Ti3V2N4 [C2/m] by DFT-r2SCAN -> DOS within ~0.2 eV of E_F 0.275 states/eV per atom
tetragonal Au4Ag5 (110) surface [#139], 12.2 Å film by DFT-r2SCAN -> DOS within ~0.2 eV of E_F 0.277 states/eV per atom